Computed values

Calculations on Mn6CoRu5 (Immm) with DFT (r2SCAN) yield an energy of formation of -0.10 eV/atom.
Calculations on Sc(NO3)3 (P2_1/c) with r²SCAN+rVV10 yield an energy of formation of -1.00 eV/atom.
Calculations on Sr5In2Bi6 (Pbam) with r²SCAN+rVV10 yield an energy of formation of -0.86 eV/atom.
With r²SCAN+rVV10, we obtain for Rb2AuBi (Cmcm) an energy of formation of -0.48 eV/atom.
With DFT (r2SCAN), we obtain for Y4AuTe (Pnma) an energy of formation of -0.84 eV/atom.
Calculations on Ag2Ga3 (P-3m1) with DFT (r2SCAN) yield an energy of formation of 0.12 eV/atom.
Experimentally, CoCO3 (R-3c) has a formation enthalpy of -723 kJ/mol. Calculations on CoCO3 (Cmcm) with r²SCAN+U yield an energy of formation of -1.48 eV/atom.
Calculations on CsTl2CdCl5 (I4/mcm) with r²SCAN+rVV10 yield an energy of formation of -1.55 eV/atom.